Simulation summary

Calculations on holes in YScO2S in P4mm with r2SCAN + spin-orbit coupling yield a S at carrier concentration 1e+18 cm⁻³ and T = 900 K of 820 uV/K, a S at carrier concentration 1e+19 cm⁻³ and T = 900 K of 622 uV/K, a S at carrier concentration 1e+20 cm⁻³ and T = 900 K of 424 uV/K and a S at carrier concentration 1e+21 cm⁻³ and T = 900 K of 229 uV/K.